First-principles data

| Crystal | Space group | Method | Volume [Å³ per atom] |
|---|---|---|---|
| NbW3Ru2C3 | P3m1 | PET-MAD-S 1.6 (machine-learned potential) | 12.5 |
| Y3PdAl3Si2 | #189 | HSEsol | 18.9 |